Relaxed structures from a DFT study of interstitial O near the interface of monoclinic ZrO2(001) on amorphous SiO2

They can include metastable forms and reference structures, such as a clean host or a free molecule. Learned potentials proposed many of the starting structures, and made any amorphous part.

A periodic cell (O179Si39Zr50, charge +1, net moment 1 μB), relaxed in r2SCAN:
268
Lattice="11.5549 0 0 0.1303 11.6515 0 0 0 26.6745" pbc="T T T"
O 10.621 1.857 0.109
O 0.563 4.131 0.056
O 2.929 8.718 0.108
O 8.035 8.919 0.109
O 3.491 11.417 0.074
O 1.191 6.83 0.185
O 6.226 4.199 0.317
O 2.809 2.292 0.506
O 9.767 5.37 0.548
O 0.624 9.402 0.499
O 7.527 0.267 0.636
Zr 5.754 11.487 0.668
O 5.495 7.057 0.798
Zr 3.562 6.827 0.989
Zr 10.107 9.092 0.975
Zr 0.821 2.261 1.24
Zr 7.849 4.53 1.229
Zr 9.217 0.797 1.398
Zr 4.787 3.22 1.404
Zr 0.163 5.648 1.581
Zr 2.449 10.189 1.558
Zr 6.891 8.049 1.667
O 1.22 0.323 1.8
O 8.397 2.718 1.822
O 3.658 4.92 1.776
O 5.925 9.805 1.902
O 10.765 7.436 2.035
O 5.528 1.47 2.399
O 10.223 10.789 2.418
O 7.823 6.216 2.475
O 0.93 3.823 2.562
O 3.329 8.446 2.6
O 8.707 8.736 2.736
O 10.921 1.764 2.766
O 6.364 4.049 2.845
O 1.75 6.337 2.822
O 3.917 11.058 2.8
O 10.426 5.168 3.248
O 8.21 0.564 3.303
O 3.559 2.865 3.258
O 1.267 9.818 3.301
O 5.954 7.644 3.524
Zr 0.224 0.006 3.684
Zr 7.208 2.31 3.71
Zr 2.654 4.651 3.729
Zr 9.588 7.032 3.73
Zr 4.894 9.423 3.775
Zr 4.018 1.061 4.045
Zr 8.752 10.391 4.103
Zr 10.951 3.389 4.165
Zr 6.386 5.736 4.178
Zr 1.801 8.007 4.152
O 1.966 0.774 4.453
O 8.941 3.051 4.545
O 4.375 5.424 4.506
O 6.728 10.109 4.495
O 11.338 7.601 4.614
O 5.91 1.321 5.074
O 1.312 3.655 5.138
O 8.286 5.974 5.148
O 10.635 10.631 5.082
O 3.679 8.309 5.201
O 11.252 1.47 5.38
O 6.667 3.798 5.425
O 9.038 8.444 5.409
O 4.426 10.794 5.402
O 2.095 6.107 5.45
O 3.623 2.06 5.952
O 10.578 4.431 5.997
O 1.386 9.036 5.991
O 8.353 11.406 5.96
O 6.01 6.639 6.098
Zr 1.61 1.734 6.327
Zr 6.348 11.04 6.341
Zr 8.55 4.08 6.386
Zr 3.971 6.393 6.411
Zr 10.943 8.676 6.389
Zr 9.984 0.413 6.735
Zr 5.369 2.755 6.742
Zr 0.776 5.09 6.812
Zr 7.767 7.398 6.813
Zr 3.149 9.721 6.792
O 2.165 11.519 7.108
O 9.071 2.262 7.203
O 4.403 4.552 7.188
O 6.777 9.184 7.156
O 11.422 6.9 7.3
O 6.253 1.051 7.709
O 10.967 10.361 7.701
O 1.657 3.379 7.765
O 8.631 5.699 7.824
O 4.026 8.005 7.824
O 0.107 1.288 8.01
O 7.078 3.64 8.048
O 4.831 10.585 8.005
O 2.467 5.946 8.091
O 9.435 8.249 8.079
O 8.879 0.078 8.562
O 4.308 2.433 8.607
O 2.038 9.362 8.644
O 11.226 4.726 8.699
O 6.708 7.083 8.757
Zr 1.087 11.199 8.944
Zr 7.978 1.882 8.962
Zr 3.342 4.209 9.013
Zr 5.714 8.864 9.007
Zr 10.307 6.56 9.132
Zr 4.731 0.588 9.338
Zr 0.145 2.898 9.426
Zr 9.44 9.913 9.388
Zr 7.157 5.237 9.475
Zr 2.49 7.555 9.476
O 2.723 0.223 9.74
O 7.448 9.618 9.784
O 5.123 4.936 9.915
O 9.713 2.413 9.988
O 0.506 7.162 10.002
O 6.628 0.839 10.315
O 11.332 10.181 10.285
O 2.039 3.138 10.368
O 9.017 5.418 10.481
O 4.4 7.79 10.484
O 0.461 0.968 10.616
O 7.391 3.312 10.601
O 5.197 10.29 10.607
O 2.808 5.601 10.69
O 9.704 7.997 10.786
O 4.345 1.569 11.175
O 9.021 11.066 11.188
O 2.081 8.857 11.253
O 11.351 3.843 11.372
Zr 2.321 1.163 11.616
O 6.737 6.153 11.615
Zr 9.278 3.662 11.689
Zr 4.741 5.949 11.692
Zr 7.12 10.565 11.68
Zr 6.175 2.212 11.848
Zr 11.546 8.421 11.765
Zr 10.657 0.049 11.919
Zr 3.963 9.523 12.026
Zr 1.611 4.533 12.055
O 7.527 8.83 12.441
O 3.008 11.149 12.4
O 4.982 3.839 12.523
Zr 8.433 7.1 12.465
O 1.548 7.277 12.636
O 10.994 9.985 12.798
O 7.247 0.697 12.966
O 9.678 1.678 12.955
O 2.553 2.868 12.973
O 7.649 3.115 13.137
O 0.699 0.639 13.231
O 9.495 4.984 13.183
O 10.535 7.2 13.241
O 4.118 7.784 13.159
O 5.459 10.595 13.205
O 3.24 5.504 13.277
Si 4.039 3.064 13.622
O 0.585 5.129 13.63
O 4.766 1.559 13.749
Si 2.782 7.003 13.692
Si 8.263 1.741 13.766
Si 10.694 5.726 14.001
O 1.591 9.894 14.339
Si 5.035 0.016 14.388
O 8.144 7.005 14.451
Si 0.827 11.361 14.55
O 4.064 3.71 15.047
O 10.872 11.1 15.13
O 2.309 7.462 15.166
O 3.953 11.133 15.28
O 8.174 1.709 15.387
O 6.21 0.153 15.464
O 10.562 5.468 15.592
Si 1.582 8.853 15.605
O 9.012 9.207 15.636
O 1.511 0.386 15.794
Si 8.298 7.748 15.869
O 11.575 8.675 15.96
Si 10.428 9.839 16.065
Si 6.888 1.31 16.355
O 6.844 7.921 16.525
Si 2.858 11.179 16.46
O 5.898 2.585 16.579
Si 4.556 3.509 16.564
O 2.393 9.644 16.776
O 9.143 6.969 17.036
O 4.8 5.016 17.055
Si 10.368 5.923 17.141
O 3.271 2.834 17.266
O 10.39 10.382 17.565
O 0.173 6.631 17.659
O 4.605 7.643 17.697
O 3.203 0.28 17.803
O 7.254 0.658 17.786
Si 6.08 8.322 17.877
O 6.209 9.928 17.99
Si 4.207 6.111 18.093
O 2.62 5.97 18.229
Si 2.692 1.751 18.298
O 10.09 4.747 18.262
O 1.098 1.695 18.512
Si 7.071 11.048 18.79
Si 1.207 6.384 18.874
Si 10.108 10.584 19.13
O 6.661 7.718 19.28
O 8.501 10.522 19.35
O 4.934 5.736 19.479
O 10.572 0.364 19.57
O 4.636 1.912 19.57
Si 10.747 4.422 19.747
O 1.368 7.734 19.729
Si 0.165 1.46 19.836
O 3.208 2.21 19.792
O 0.625 5.184 19.79
O 10.881 9.429 19.965
O 6.138 11.427 20.05
O 10.96 2.858 20.06
Si 6.173 6.475 20.194
O 7.412 5.478 20.412
O 1.865 10.202 20.43
Si 0.781 8.987 20.538
Si 5.012 0.811 20.767
O 9.845 4.948 20.985
O 1.093 0.981 21.1
O 3.669 0.138 21.412
Si 2.207 11.385 21.503
Si 8.383 5.048 21.633
O 5.575 6.867 21.657
O 5.953 1.651 21.764
O 5.324 4.206 22.103
O 0.62 8.604 22.108
O 7.846 3.613 22.234
Si 6.353 3.018 22.511
Si 5.121 5.709 22.698
O 8.349 6.212 22.786
O 1.783 10.772 22.979
O 3.616 5.827 23.203
Si 0.835 9.493 23.44
O 6.071 5.848 24.006
O 10.957 9.963 24.01
O 6.159 2.575 24.066
Si 7.463 6.636 24.091
O 7.201 8.21 24.329
O 10.21 0.728 24.405
O 1.729 4.73 24.427
O 11.359 3.009 24.477
O 8.42 10.453 24.536
O 1.429 8.57 24.637
O 3.607 1.449 24.653
Si 3.247 5.195 24.653
O 10.803 5.53 24.817
Si 9.936 10.867 24.853
Si 4.863 2.467 25.001
O 4.154 3.909 25.073
Si 0.348 4.393 25.12
Si 11.211 1.627 25.257
Si 7.393 9.477 25.336
O 8.236 6.076 25.413
O 1.159 1.061 25.69
O 3.476 6.258 25.797
Si 9.794 6.265 25.839
O 6.062 10.282 25.756
Si 2.79 1.094 26.016
O 10.241 7.782 26.055
Si 1.431 8.317 26.23
O 5.28 1.847 26.46
O 10.077 10.861 26.478

A periodic cell (O179Si39Zr50, charge +1, net moment 1 μB), relaxed in r2SCAN:
268
Lattice="11.5549 0 0 0.1303 11.6515 0 0 0 26.6745" pbc="T T T"
O 10.622 1.859 0.11
O 0.564 4.132 0.057
O 2.93 8.719 0.11
O 8.036 8.92 0.109
O 3.492 11.418 0.074
O 1.192 6.831 0.186
O 6.227 4.199 0.317
O 2.81 2.292 0.507
O 9.768 5.371 0.548
O 0.625 9.403 0.499
O 7.528 0.268 0.636
Zr 5.755 11.488 0.667
O 5.495 7.056 0.802
Zr 3.561 6.828 0.993
Zr 10.108 9.093 0.976
Zr 0.822 2.262 1.241
Zr 7.85 4.531 1.23
Zr 9.218 0.798 1.399
Zr 4.787 3.22 1.404
Zr 0.164 5.649 1.582
Zr 2.45 10.19 1.56
Zr 6.891 8.05 1.667
O 1.221 0.324 1.801
O 8.398 2.719 1.822
O 3.659 4.919 1.777
O 5.925 9.806 1.901
O 10.765 7.438 2.035
O 5.529 1.47 2.399
O 10.223 10.79 2.419
O 7.824 6.217 2.475
O 0.931 3.824 2.563
O 3.33 8.447 2.602
O 8.708 8.737 2.736
O 10.922 1.765 2.767
O 6.365 4.05 2.845
O 1.752 6.338 2.821
O 3.917 11.058 2.802
O 10.427 5.168 3.248
O 8.211 0.565 3.304
O 3.56 2.866 3.259
O 1.267 9.818 3.302
O 5.956 7.646 3.525
Zr 0.224 0.006 3.684
Zr 7.209 2.311 3.71
Zr 2.655 4.651 3.729
Zr 9.588 7.033 3.73
Zr 4.894 9.424 3.776
Zr 4.019 1.062 4.045
Zr 8.752 10.392 4.104
Zr 10.951 3.39 4.166
Zr 6.387 5.737 4.178
Zr 1.801 8.008 4.152
O 1.966 0.775 4.455
O 8.941 3.052 4.546
O 4.376 5.426 4.506
O 6.728 10.111 4.495
O 11.338 7.602 4.614
O 5.91 1.322 5.074
O 1.312 3.655 5.139
O 8.287 5.974 5.148
O 10.635 10.632 5.082
O 3.679 8.31 5.201
O 11.252 1.47 5.38
O 6.668 3.799 5.425
O 9.038 8.445 5.409
O 4.426 10.794 5.402
O 2.095 6.108 5.45
O 3.624 2.06 5.954
O 10.579 4.431 5.998
O 1.387 9.037 5.992
O 8.354 11.406 5.96
O 6.01 6.638 6.098
Zr 1.611 1.734 6.328
Zr 6.348 11.04 6.341
Zr 8.551 4.081 6.387
Zr 3.972 6.394 6.412
Zr 10.943 8.677 6.389
Zr 9.984 0.414 6.736
Zr 5.37 2.755 6.742
Zr 0.776 5.09 6.813
Zr 7.767 7.398 6.813
Zr 3.149 9.722 6.792
O 2.165 11.519 7.109
O 9.07 2.262 7.203
O 4.402 4.552 7.187
O 6.776 9.184 7.156
O 11.423 6.9 7.3
O 6.254 1.052 7.709
O 10.967 10.362 7.701
O 1.658 3.379 7.766
O 8.632 5.699 7.824
O 4.026 8.006 7.824
O 0.107 1.289 8.011
O 7.078 3.641 8.048
O 4.831 10.585 8.006
O 2.467 5.947 8.091
O 9.435 8.25 8.079
O 8.88 0.079 8.563
O 4.31 2.434 8.609
O 2.038 9.362 8.644
O 11.227 4.726 8.7
O 6.709 7.084 8.758
Zr 1.087 11.199 8.945
Zr 7.978 1.882 8.962
Zr 3.342 4.209 9.013
Zr 5.714 8.864 9.008
Zr 10.308 6.561 9.132
Zr 4.731 0.589 9.339
Zr 0.146 2.898 9.428
Zr 9.44 9.913 9.389
Zr 7.157 5.238 9.475
Zr 2.49 7.555 9.476
O 2.723 0.224 9.741
O 7.448 9.62 9.783
O 5.122 4.938 9.913
O 9.713 2.414 9.988
O 0.506 7.163 10.004
O 6.628 0.84 10.315
O 11.332 10.182 10.285
O 2.04 3.136 10.37
O 9.018 5.419 10.482
O 4.4 7.789 10.483
O 0.461 0.969 10.618
O 7.391 3.312 10.601
O 5.197 10.29 10.608
O 2.806 5.601 10.69
O 9.703 7.998 10.785
O 4.346 1.567 11.178
O 2.081 8.861 11.25
O 9.021 11.066 11.189
O 11.352 3.84 11.373
Zr 2.321 1.163 11.619
O 6.737 6.152 11.613
Zr 9.278 3.663 11.689
Zr 4.741 5.95 11.691
Zr 7.12 10.566 11.681
Zr 6.175 2.214 11.848
Zr 11.546 8.424 11.764
Zr 10.657 0.051 11.919
Zr 3.963 9.523 12.027
Zr 1.613 4.531 12.056
O 7.524 8.83 12.44
O 3.008 11.149 12.402
O 4.981 3.838 12.52
Zr 8.432 7.101 12.463
O 1.551 7.29 12.641
O 10.996 9.987 12.799
O 7.246 0.699 12.966
O 9.678 1.679 12.954
O 2.555 2.869 12.98
O 7.649 3.116 13.137
O 0.699 0.64 13.233
O 9.496 4.985 13.183
O 10.533 7.203 13.239
O 4.122 7.784 13.158
O 5.457 10.597 13.206
O 3.239 5.507 13.274
Si 4.042 3.067 13.625
O 0.585 5.134 13.626
Si 2.785 7.005 13.692
O 4.764 1.56 13.756
Si 8.263 1.742 13.766
Si 10.694 5.728 13.999
O 1.594 9.894 14.34
Si 5.034 0.015 14.391
O 8.139 7.003 14.449
Si 0.827 11.36 14.551
O 4.086 3.728 15.044
O 10.874 11.097 15.134
O 2.316 7.461 15.168
O 3.956 11.131 15.287
O 8.175 1.709 15.386
O 6.214 0.149 15.463
O 10.564 5.471 15.591
Si 1.583 8.85 15.604
O 9.012 9.203 15.631
O 1.513 0.385 15.794
Si 8.293 7.746 15.867
O 11.575 8.666 15.95
Si 10.429 9.832 16.061
Si 6.891 1.306 16.354
O 6.841 7.926 16.524
Si 2.856 11.176 16.463
O 5.899 2.579 16.581
Si 4.559 3.505 16.564
O 2.388 9.642 16.778
O 9.136 6.965 17.033
O 4.802 5.004 17.079
Si 10.363 5.922 17.14
O 3.267 2.819 17.244
O 10.395 10.364 17.565
O 0.163 6.635 17.664
O 4.603 7.638 17.693
O 3.194 0.273 17.811
O 7.259 0.653 17.784
Si 6.074 8.322 17.876
O 6.2 9.928 17.993
Si 4.2 6.109 18.1
O 2.612 5.968 18.222
Si 2.69 1.75 18.292
O 10.086 4.743 18.256
O 1.096 1.703 18.509
Si 7.071 11.045 18.789
Si 1.201 6.38 18.875
Si 10.108 10.575 19.127
O 6.655 7.719 19.279
O 8.5 10.514 19.345
O 4.917 5.75 19.495
O 10.573 0.358 19.558
O 4.638 1.902 19.55
Si 10.741 4.417 19.742
O 1.365 7.725 19.737
Si 0.161 1.458 19.829
O 3.215 2.223 19.781
O 0.621 5.174 19.785
O 10.877 9.424 19.969
O 10.948 2.852 20.057
O 6.146 11.431 20.053
Si 6.167 6.481 20.199
O 7.404 5.479 20.41
O 1.861 10.196 20.428
Si 0.778 8.981 20.541
Si 5.008 0.812 20.758
O 9.839 4.947 20.977
O 1.091 0.978 21.091
O 3.664 0.137 21.399
Si 2.203 11.383 21.497
Si 8.378 5.047 21.628
O 5.58 6.876 21.666
O 5.934 1.659 21.762
O 5.321 4.215 22.106
O 0.619 8.602 22.112
O 7.841 3.61 22.227
Si 6.347 3.022 22.509
Si 5.121 5.717 22.703
O 8.346 6.208 22.784
O 1.783 10.772 22.975
O 3.615 5.834 23.207
Si 0.836 9.494 23.441
O 6.071 5.851 24.012
O 10.959 9.966 24.011
O 6.159 2.577 24.064
Si 7.464 6.636 24.091
O 7.206 8.211 24.327
O 10.21 0.73 24.406
O 1.731 4.73 24.428
O 11.359 3.011 24.478
O 8.421 10.455 24.537
O 1.431 8.574 24.638
O 3.607 1.451 24.653
Si 3.247 5.197 24.656
O 10.806 5.533 24.818
Si 9.937 10.869 24.854
Si 4.864 2.468 25
O 4.155 3.911 25.073
Si 0.35 4.394 25.121
Si 11.211 1.629 25.258
Si 7.395 9.478 25.335
O 8.239 6.076 25.412
O 1.159 1.064 25.691
O 3.476 6.258 25.801
Si 9.796 6.267 25.84
O 6.064 10.282 25.755
Si 2.791 1.095 26.017
O 10.242 7.784 26.055
Si 1.433 8.319 26.232
O 5.281 1.847 26.459
O 10.078 10.862 26.479

A periodic cell (O179Si39Zr50, charge +1, net moment 1 μB), relaxed in r2SCAN:
268
Lattice="11.5549 0 0 0.1303 11.6515 0 0 0 26.6745" pbc="T T T"
O 10.636 1.847 0.11
O 0.594 4.115 0.055
O 2.934 8.704 0.105
O 8.048 8.886 0.092
O 3.515 11.415 0.07
O 1.218 6.803 0.223
O 6.25 4.187 0.312
O 2.841 2.292 0.499
O 9.778 5.348 0.534
O 0.63 9.383 0.511
O 7.543 0.26 0.618
Zr 5.777 11.473 0.634
O 5.502 7.048 0.8
Zr 3.568 6.811 1.005
Zr 10.113 9.073 0.981
Zr 0.841 2.248 1.241
Zr 7.865 4.519 1.238
Zr 9.231 0.785 1.401
Zr 4.801 3.203 1.38
Zr 0.169 5.626 1.591
Zr 2.464 10.179 1.557
Zr 6.894 8.046 1.663
O 1.238 0.315 1.8
O 8.413 2.707 1.826
O 3.682 4.907 1.785
O 5.931 9.806 1.893
O 10.772 7.42 2.041
O 5.533 1.462 2.372
O 10.234 10.779 2.425
O 7.832 6.213 2.474
O 0.936 3.811 2.565
O 3.336 8.436 2.6
O 8.714 8.73 2.732
O 10.935 1.753 2.765
O 6.377 4.041 2.844
O 1.76 6.32 2.834
O 3.916 11.047 2.808
O 3.563 2.853 3.244
O 10.424 5.155 3.248
O 8.213 0.555 3.295
O 1.277 9.811 3.301
O 5.96 7.642 3.521
Zr 7.22 2.305 3.708
Zr 2.67 4.639 3.732
Zr 9.594 7.027 3.732
Zr 0.366 11.649 3.687
Zr 4.902 9.422 3.776
Zr 4.023 1.058 4.037
Zr 8.76 10.387 4.105
Zr 10.958 3.38 4.17
Zr 6.393 5.733 4.177
Zr 1.808 8 4.155
O 1.972 0.774 4.455
O 4.384 5.419 4.511
O 6.734 10.111 4.492
O 8.947 3.042 4.553
O 11.343 7.597 4.619
O 5.913 1.324 5.064
O 1.317 3.656 5.138
O 10.642 10.632 5.087
O 8.292 5.975 5.15
O 3.684 8.313 5.199
O 11.259 1.472 5.383
O 6.676 3.803 5.427
O 9.043 8.447 5.407
O 4.433 10.797 5.401
O 2.104 6.11 5.459
O 3.629 2.072 5.943
O 10.584 4.436 5.997
O 1.392 9.039 5.993
O 8.36 11.415 5.956
O 6.016 6.644 6.094
Zr 1.618 1.742 6.33
Zr 6.352 11.049 6.339
Zr 8.556 4.087 6.392
Zr 3.978 6.402 6.416
Zr 10.947 8.686 6.389
Zr 9.987 0.423 6.74
Zr 5.372 2.765 6.739
Zr 0.779 5.099 6.814
Zr 7.77 7.404 6.814
Zr 3.153 9.731 6.79
O 6.777 9.191 7.148
O 2.167 11.527 7.106
O 9.08 2.274 7.212
O 4.412 4.565 7.194
O 11.431 6.912 7.306
O 6.257 1.064 7.707
O 10.971 10.371 7.706
O 1.658 3.392 7.765
O 8.636 5.708 7.831
O 4.029 8.018 7.821
O 0.112 1.301 8.015
O 4.835 10.601 8
O 7.083 3.65 8.054
O 2.473 5.957 8.101
O 9.44 8.263 8.076
O 8.883 0.094 8.561
O 4.304 2.445 8.594
O 11.225 4.741 8.702
O 2.049 9.38 8.652
O 6.707 7.094 8.755
Zr 1.096 11.217 8.949
Zr 7.984 1.898 8.972
Zr 3.346 4.222 9.02
Zr 5.716 8.88 9.003
Zr 10.315 6.579 9.133
Zr 4.735 0.608 9.334
Zr 0.147 2.915 9.43
Zr 9.452 9.928 9.387
Zr 7.156 5.252 9.482
Zr 2.494 7.571 9.482
O 2.724 0.262 9.73
O 7.453 9.645 9.766
O 5.124 4.93 9.931
O 9.716 2.431 10.001
O 0.511 7.177 10.012
O 6.622 0.869 10.322
O 11.343 10.207 10.293
O 2.033 3.17 10.37
O 9.017 5.456 10.505
O 4.404 7.814 10.479
O 0.467 0.996 10.625
O 7.396 3.335 10.611
O 5.197 10.313 10.593
O 2.82 5.624 10.704
O 9.717 8.03 10.774
O 4.338 1.623 11.158
O 9.021 11.103 11.175
O 2.085 8.864 11.272
O 11.35 3.873 11.379
Zr 2.325 1.201 11.615
O 6.73 6.169 11.591
Zr 9.28 3.684 11.705
Zr 4.738 5.965 11.703
Zr 7.127 10.594 11.663
Zr 11.547 8.445 11.779
Zr 10.654 0.077 11.92
Zr 6.159 2.253 11.859
Zr 3.975 9.547 12.02
Zr 1.594 4.578 12.065
Zr 8.432 7.112 12.422
O 7.532 8.849 12.408
O 2.998 11.166 12.365
O 4.984 3.882 12.589
O 1.543 7.257 12.63
O 10.961 10.007 12.8
O 7.232 0.734 12.976
O 9.666 1.703 12.966
O 2.537 2.909 12.971
O 7.639 3.151 13.143
O 4.119 7.793 13.135
O 9.514 4.98 13.213
O 10.524 7.215 13.242
O 5.493 10.644 13.167
O 0.668 0.648 13.251
O 3.246 5.515 13.307
O 4.737 1.6 13.722
Si 4.005 3.109 13.662
O 0.584 5.15 13.664
Si 2.786 7.02 13.686
Si 8.249 1.777 13.774
Si 10.692 5.753 14.03
Si 5.027 0.061 14.346
O 1.554 9.903 14.328
O 8.081 6.971 14.382
Si 0.791 11.366 14.568
O 3.939 3.649 15.137
O 3.912 11.073 15.111
O 2.338 7.503 15.153
O 10.857 11.066 15.189
O 8.146 1.751 15.393
O 6.105 0.283 15.504
O 10.574 5.546 15.634
Si 1.599 8.881 15.605
O 9.048 9.073 15.652
O 1.516 0.41 15.778
Si 8.197 7.681 15.817
O 11.613 8.665 16.003
Si 10.422 9.78 16.104
Si 6.845 1.428 16.368
O 6.72 7.987 16.361
Si 2.903 11.207 16.36
O 5.936 2.772 16.594
Si 4.55 3.644 16.63
O 2.407 9.702 16.755
O 4.678 5.209 17.016
O 8.837 6.759 17.007
Si 10.187 5.896 17.183
O 4.463 7.846 17.485
O 3.476 0.317 17.581
O 3.417 2.97 17.553
O 10.3 10.31 17.605
Si 5.99 8.38 17.735
O 7.185 0.763 17.797
O 2.309 6.276 17.798
O 11.327 6.833 17.839
Si 3.91 6.364 17.882
O 6.322 9.946 17.935
O 10.087 4.65 18.261
Si 3.071 1.655 18.416
O 1.502 1.555 18.743
Si 1.041 6.522 18.778
Si 7.04 11.128 18.784
O 6.455 7.634 19.111
Si 10.103 10.64 19.162
O 4.301 6.109 19.432
O 8.493 10.739 19.419
O 10.76 0.357 19.508
O 4.01 1.725 19.709
Si 10.848 4.373 19.711
O 6.589 5.004 19.742
O 0.687 5.208 19.658
O 1.31 7.79 19.723
Si 0.365 1.411 19.893
O 5.958 11.431 19.946
O 11.17 2.826 19.981
Si 5.79 6.435 19.965
O 10.807 9.473 20.046
O 7.884 5.571 20.152
O 1.812 10.207 20.518
Si 0.713 9.003 20.584
Si 4.831 0.779 20.726
O 10.024 4.819 21.054
O 1.144 0.974 21.268
O 5.854 1.72 21.539
O 5.627 6.759 21.541
O 3.67 0.009 21.593
Si 8.514 4.999 21.585
Si 2.2 11.325 21.644
O 7.762 3.633 22.078
O 5.207 4.184 22.105
O 0.568 8.559 22.138
Si 6.278 3.009 22.387
Si 5.131 5.703 22.663
O 8.426 6.168 22.723
O 1.756 10.69 23.092
O 3.652 5.906 23.225
Si 0.794 9.412 23.49
O 6.141 2.483 23.929
O 6.138 5.844 23.921
Si 7.535 6.618 24.021
O 10.925 9.897 24.059
O 7.274 8.192 24.277
O 10.248 0.7 24.406
O 1.781 4.686 24.415
O 11.378 2.997 24.478
O 8.415 10.471 24.549
O 3.6 1.448 24.633
Si 3.288 5.191 24.641
O 1.394 8.468 24.659
O 10.867 5.529 24.818
Si 4.888 2.441 24.936
Si 9.935 10.856 24.873
O 4.228 3.908 25.002
Si 0.395 4.375 25.116
Si 11.232 1.616 25.261
O 8.291 6.051 25.346
Si 7.41 9.447 25.316
O 1.178 1.061 25.708
O 6.07 10.232 25.742
O 3.493 6.212 25.825
Si 9.83 6.245 25.827
Si 2.814 1.093 26.012
O 10.269 7.76 26.07
Si 1.432 8.285 26.257
O 5.314 1.838 26.401
O 10.08 10.853 26.496
